Computed values

HfGe2SiO8 in C2/m by SevenNet-0+D3(BJ) (machine-learned potential) -> compression modulus 219 GPa
YAlO3 in P3m1 by MACE-MPA-0 (machine-learned potential) (remark: doubtful: it relaxed to a cell whose proportions differ from the given one's by over 8%) -> compression modulus 83 GPa [experimental value: YAlO3 (Pnma): bulk modulus 192 GPa]
ordered Ge0.5Si0.5C in I-42d by DFT-PBE -> compression modulus 192 GPa
ordered Sn0.5Si0.5S2 in I-4 by PET-OMat-S (machine-learned potential) -> compression modulus 16 GPa